DFT results

r2SCAN+U run on Rb₂CuNiO₄ [Fdd2, #43] finished: E_above_hull = 105 meV/atom, crystal density = 3.51 g/cc
DFT-r2SCAN run on Ti₆Sn₂Sb [P6̄2m, #189] finished: intensity reflection coefficient at 450 nm = 50 %, intensity reflection coefficient at 550 nm = 45 %, intensity reflection coefficient at 633 nm = 48 %, intensity reflection coefficient at 650 nm = 51 %
DFT-r2SCAN run on W₂CoRh₅ [Amm2, #38] finished: W 5d projected DOS at the Fermi level (states/eV per W atom) = 0.34, Co 3d projected DOS at the Fermi level (states/eV per Co atom) = 0.63, Rh 4d projected DOS at the Fermi level (states/eV per Rh atom) = 0.44
r2SCAN+U run on NaAg₂UCl₈ [P1̄, #2] finished: me* (DOS) = 5.4 mₑ, electron effective density of states (Nc) at room temperature = 3.2e+20 cm⁻³, energy of the next same-spin conduction band above the lowest conduction band = 0.00 eV, energy separation to the opposite-spin conduction band minimum = 0.53 eV, hole effective mass = 36 mₑ, density-of-states mass md* for holes = 14 mₑ
r2SCAN+rVV10 run on Ti₂MoTe₆ [C2/m, #12] finished: DOS at EF with SOC = 0.36 per eV per atom
DFT-r2SCAN run on CaAgGa [C2/m, #12] finished: Re(ε) at 633 nm = -7.4, imaginary dielectric function ε2(633 nm) = 20
DFT-r2SCAN run on SrYS₂ [P4/mmm, #123] finished: intensity reflection coefficient at 450 nm = 4 %, intensity reflection coefficient at 550 nm = 11 %, intensity reflection coefficient at 633 nm = 41 %, intensity reflection coefficient at 650 nm = 46 %
r2SCAN+rVV10 run on RbAuBr₂Cl [C2/m, #12] finished: Pugh ratio (K/G) = 3.30, longitudinal wave velocity = 2.33 km s⁻¹, shear-wave speed cs = 1.08 km s⁻¹, average sound velocity = 1.22 km s⁻¹, Debye temperature = 116 K, minimum lattice thermal conductivity = 0.25 W/(m K)
r2SCAN+U run on RbAcCoO4 [P21/m] finished: Rb 4p PDOS per atom integrated over occupied states = 5.9, occupied Rb 4p band center relative to the valence band maximum = -9.54 eV, Co 3d PDOS per atom integrated over occupied states = 6.7, occupied Co 3d band center relative to the valence band maximum = -4.87 eV, Ac 6d PDOS per atom integrated over occupied states = 1.1, occupied Ac 6d band center relative to the valence band maximum = -2.44 eV
DFT-r2SCAN run on Sc₂RuZn₃ [P6₃/mmc, #194], Ru-99 Moessbauer spectrometry finished: Ru isomer shift δ (vs. Ru metal) = -0.16 mm/s, Ru quadrupole coupling constant = -0.41 mm/s, principal EFG component Vzz at the Ru site = -5.33 ×10²¹ V/m², electric field gradient asymmetry η at the ruthenium nucleus = 0.00
DFT-r2SCAN run on Y₂Mg₃In₃ [Pmmm, #47] (remark: metallic, and in good metals electrons carry most of the heat) finished: Pugh ratio (K/G) = 1.46, longitudinal wave velocity = 4.54 km s⁻¹, shear-wave speed cs = 2.71 km s⁻¹, average sound velocity = 3.00 km s⁻¹, Debye temperature = 309 K, minimum lattice thermal conductivity = 0.66 W/(m K)
DFT-r2SCAN run on NaScNb(PO₄)₃ [R3c, #161] finished: mean atomic volume = 14 Å^3/atom
DFT-r2SCAN run on Li₂PbCuF₈ [Cmmm, #65] finished: Cu–F nearest-neighbor distance = 1.86 Å, Li–F nearest-neighbor distance = 1.98 Å, Pb–F nearest-neighbor distance = 2.03 Å
DFT-r2SCAN run on Na₂Pd₃Si [R3̄m, #166] finished: absolute value of the nuclear quadrupole coupling constant of palladium = 183 MHz, Pd NQR frequency ν_NQR (highest line) = 52.3 MHz, principal EFG component Vzz at the Si site = -4.51 ×10²¹ V/m², electric field gradient asymmetry η at the silicon nucleus = 0.00
DFT-r2SCAN run on Mg₅PdAu₂ [Pbam, #55] (remark: metallic, and in good metals electrons carry most of the heat) finished: Pugh ratio (K/G) = 2.94, longitudinal wave velocity = 3.88 km s⁻¹, shear-wave speed cs = 1.88 km s⁻¹, average sound velocity = 2.11 km s⁻¹, Debye temperature = 240 K, minimum lattice thermal conductivity = 0.62 W/(m K)
DFT-r2SCAN run on Ca₃MgGa [Pm3̄m, #221] finished: plasma frequency ωp = 3.29 eV, Fermi velocity vF (rms) = 4.44 ×10⁵ m/s, ρ0 × λ = 22.0 ×10⁻¹⁶ Ω m²